PBEsol+SOC predicts that beta1-potassium hexafluorouranate(IV) (remark: doubtful: the moment doesn't fit the electron count, so bands are partly filled on this k-mesh) has a calculated maximum gap around the Fermi energy of 3.926 eV and a calculated E_LUMO − E_HOMO of 0.000 eV.
DFT-r2SCAN gives substitutional silicon on the bismuth site in KLi6BiO6 (space group R-3m, No. 166) (1 out of 4) (remark: doubtful: two programs disagree under PBEsol) a substitution energy E_sub of -2.53 eV.
DFT-HSE06 gives a (100) slab of K2CuVS4 (space group Fddd, No. 70) (5.3 Å thin film) an ionisation energy of 4.23 eV.
DFT-HSE06 predicts that substitutional vanadium on the titanium site in ordered inverse spinel zinc orthotitanate (1 out of 4) (remark: doubtful) has a calculated maximum gap around the Fermi energy of 3.000 eV. In experiments on undoped Zn2TiO4 (cubic inverse spinel, Fd-3m), the optical gap is 3.44 eV (direct Tauc plot, phase assigned within multiphase powder, diffuse reflectance Tauc plot).
SG4 predicts that MgPd5AlGa (space group Fmm2) has an electronic DOS in a window of about ±0.4 eV centered on the Fermi energy of 0.352 states/eV per atom and an energy relative to the composition-weighted average of MgPd5Al2 and MgPd5Ga2 in their I4/mmm forms of -1.068 meV/atom.
PET-MAD-S 1.6 (machine-learned potential) gives Nb2AgF12 (space group P-1) (remark: doubtful: it includes the strain energy of another functional's geometry) a formation energy of -2.93 eV per atom.
DFT-PBEsol gives a neutral Al vacancy (site 4 of 4) in ScHf2Al9 (space group P4/mmm) (24-atom cell) an electronic DOS in a window of about ±0.4 eV centered on the Fermi energy of 0.369 states/eV per atom.
PET-MAD-S 1.6 (machine-learned potential) gives substitutional magnesium on the gallium site (site 7 of 7) in Ga7P4As3 (space group Cm, No. 8) (1 out of 14) a substitution energy E_sub of 0.20 eV.
DFT-HSE06 predicts that substitutional vanadium on the molybdenum site in MoCuAl4 (space group P4/mmm, No. 123) (1 out of 4) has a substitution energy E_sub of -0.65 eV.
TM gives Al substituting for Ge in Mg2Cu3Ge (space group R-3m) (1 in 4) (remark: doubtful: it includes the strain energy of another functional's geometry) a substitution energy E_sub of -0.14 eV.
DFT-r2SCAN predicts that the (0001) surface of Pd3AuBi2Sb6 (space group R-3) (3.7 Å film) has an electronic DOS in a window of about ±0.2 eV centered on the Fermi energy of 0.348 states/eV per atom.
r2SCAN+D3(BJ) gives a sheet of AuNbS3 (space group P21/m) (2 layers) a calculated minimum direct energy gap of 0.444 eV.